Calculated properties

m-zirconia, Si_Zr-Sr_Zr associate, charge -1, spin 1/2, about C1 symmetry, nucleus: O with 3 Zr at 2.03 to 2.14 Å, 2.68 Å from the atom with the most spin by HSE06 (remark: this charge is never the stable one) => a_iso(¹⁷O) -7.01 MHz, anisotropic part b of the ¹⁷O hyperfine interaction (A∥ = a_iso + 2b) -5.24 MHz, ¹⁷O NQCC -0.55 MHz, EFG asymmetry (Vxx − Vyy)/Vzz 0.38, integrated spin magnetization in the atom's Voronoi volume 0.029 electrons, atomic s spin population ρs (PAW sphere) 0.001 electrons
quartz (silica) (space group P3221, #154), Re_Si center, charge +1, spin 1, about C2 symmetry, nucleus: O with 2 Si at 1.60 to 1.62 Å, 3.99 Å from the atom with the most spin, mean of 2 alike by PBEsol on HSE06 geometries => a_iso(¹⁷O) -0.42 MHz, anisotropic part b of the ¹⁷O hyperfine interaction (A∥ = a_iso + 2b) -0.39 MHz, ¹⁷O NQCC -5.13 MHz, integrated spin magnetization in the atom's Voronoi volume 0.003 electrons
ferroelectric orthorhombic hafnium oxide, F_O-Mg_Hf associate, charge 0, spin 1/2, on the O site with 3 Hf at a mean 2.10 Å, about C1 symmetry, nucleus: O with 3 Hf at 2.05 to 2.14 Å, 2.76 Å from the atom with the most spin by r2SCAN on HSE06 geometries (remark: this charge is never the stable one; the electron may be partly the host's own; in a test radical the isotropic part was over 25% off the all-electron value) => a_iso(¹⁷O) -6.15 MHz, anisotropic part b of the ¹⁷O hyperfine interaction (A∥ = a_iso + 2b) -4.67 MHz
alpha-Al2O3 (space group R-3c), Ca on Al's site next to a vacancy of O, charge +2, spin 1/2, about C1 symmetry, nucleus: O with 3 Al at 1.89 to 2.02 Å and 1 Ca at 2.78 Å, with the most spin by r2SCAN on HSE06 geometries (remark: in a test radical the isotropic part was over 25% off the all-electron value) => a_iso(¹⁷O) -88.9 MHz, anisotropic part b of the ¹⁷O hyperfine interaction (A∥ = a_iso + 2b) -106 MHz
monoclinic gallium oxide, Sr_Ga center, charge +2, spin 3/2, on the Ga site with 6 O at a mean 2.00 Å, about Cs symmetry, nucleus: O with 3 Ga at 1.92 to 2.07 Å, 5.18 Å from the atom with the most spin by PBEsol on HSE06 geometries (remark: a lower, rearranged state exists; a state with opposed spins is lower; the ground state is unsure) => a_iso(¹⁷O) -17.1 MHz, anisotropic part b of the ¹⁷O hyperfine interaction (A∥ = a_iso + 2b) -20.2 MHz, ¹⁷O NQCC -1.87 MHz, integrated spin magnetization in the atom's Voronoi volume 0.388 electrons
magnesium oxide (MgO), S_O center, charge +3, spin 1/2, about C1 symmetry, nucleus: O with 1 S at 1.69 Å and 4 Mg at 2.08 to 2.30 Å, 1.69 Å from the atom with the most spin by r2SCAN on HSE06 geometries (remark: this charge is never the stable one; in a test radical the isotropic part was over 25% off the all-electron value) => a_iso(¹⁷O) -0.19 MHz, anisotropic part b of the ¹⁷O hyperfine interaction (A∥ = a_iso + 2b) -4.69 MHz
rutile germanium dioxide, Tc_Ge center, charge +2, spin 1/2, about D2h symmetry, nucleus: O with 1 Tc at 1.88 Å and 2 Ge at 1.92 to 1.99 Å, 1.88 Å from the atom with the most spin, mean of 4 alike by r2SCAN on HSE06 geometries (remark: in a test radical the isotropic part was over 25% off the all-electron value) => a_iso(¹⁷O) -1.80 MHz, anisotropic part b of the ¹⁷O hyperfine interaction (A∥ = a_iso + 2b) -6.01 MHz
HfSiO4 (space group I41/amd), Cu on Hf's site, charge -2, spin 1/2, about C2v symmetry, nucleus: O with 1 Si at 1.63 Å and 2 Hf at 2.10 to 2.31 Å, 4.52 Å from the atom with the most spin, mean of 2 alike by HSE06 => a_iso(¹⁷O) -1.73 MHz, anisotropic part b of the ¹⁷O hyperfine interaction (A∥ = a_iso + 2b) -0.60 MHz, ¹⁷O NQCC -2.99 MHz, EFG asymmetry (Vxx − Vyy)/Vzz 0.74, integrated spin magnetization in the atom's Voronoi volume 0.003 electrons, integrated p spin density inside the atomic PAW sphere 0.002 electrons
HZO (HfZrO4) (space group Pc, #7), C_O-Ga_Hf associate, polar orthorhombic phase, Hf and Zr in alternate (001) planes, charge 0, spin 1/2, on the O site with 2 Hf and 1 Zr at a mean 2.11 Å, about C1 symmetry, nucleus: O with 1 C at 1.44 Å, 1 Hf at 2.11 Å and 2 Zr at 2.24 to 2.83 Å, 1.44 Å from the atom with the most spin by r2SCAN on HSE06 geometries (remark: this charge is never the stable one; in a test radical the isotropic part was over 25% off the all-electron value) => a_iso(¹⁷O) -17.2 MHz, anisotropic part b of the ¹⁷O hyperfine interaction (A∥ = a_iso + 2b) -11.4 MHz
zircon (ZrSiO4), Vac_O-Vac_O associate, charge -1, spin 1/2, about C2 symmetry, nucleus: O with 1 Si at 1.68 Å and 2 Zr at 2.16 to 2.21 Å, 4.41 Å from the atom with the most spin, mean of 2 alike by r2SCAN on HSE06 geometries (remark: this charge is never the stable one; in a test radical the isotropic part was over 25% off the all-electron value) => a_iso(¹⁷O) 2.54 MHz, anisotropic part b of the ¹⁷O hyperfine interaction (A∥ = a_iso + 2b) 0.35 MHz
hexagonal lanthanum oxide, Zr_La-Vac_O associate, charge +2, spin 1/2, on the O site with 4 La at a mean 2.39 Å, about C3v symmetry, nucleus: O with 6 La at 2.63 to 2.80 Å, 2.63 Å from the atom with the most spin, mean of 3 alike by r2SCAN on HSE06 geometries (remark: in a test radical the isotropic part was over 25% off the all-electron value) => a_iso(¹⁷O) -4.27 MHz, anisotropic part b of the ¹⁷O hyperfine interaction (A∥ = a_iso + 2b) -1.62 MHz
c-indium oxide, N_O-Vac_In associate, charge +1, spin 1/2, on the In site with 6 O at a mean 2.19 Å, about C1 symmetry, nucleus: O with 1 N at 1.36 Å and 2 In at 2.30 to 2.33 Å, 1.36 Å from the atom with the most spin, mean of 2 alike by PBEsol on HSE06 geometries (remark: this charge is never the stable one) => a_iso(¹⁷O) -4.93 MHz, anisotropic part b of the ¹⁷O hyperfine interaction (A∥ = a_iso + 2b) -19.7 MHz, ¹⁷O NQCC -10.2 MHz, integrated spin magnetization in the atom's Voronoi volume 0.116 electrons